DFT results

| compound | system | method | remark | result |
|---|---|---|---|---|
| Li_Ni in a-Ni₅₅W₄₅ | site average | RPBE on r2SCAN geometries | not checked against measurements; a learned potential made the glass; only 1 site gave a value; sites were chosen for an easy hop of the host's atom | binding energy of the solute–V_Ni pair at neighbouring sites (positive = bound) -0.34 eV |
| Pt on Ni's site in amorphous Ni55W45 | mean over sites | r2SCAN | not checked against measurements; a learned potential made the glass; only 1 site gave a value; sites were chosen for an easy hop of the host's atom | binding energy of the solute–V_Ni pair at neighbouring sites (positive = bound) -0.05 eV; vacancy exchange barrier with a neighboring Ni vacancy 2.02 eV |
| Be_Ni in a-Ni₅₀Zr₅₀ | site average | r2SCAN | not checked against measurements; a learned potential made the glass; only 2 sites gave a value; sites were chosen for an easy hop of the host's atom | binding energy of the solute–V_Ni pair at neighbouring sites (positive = bound) -0.03 eV; vacancy exchange barrier with a neighboring Ni vacancy 0.50 eV |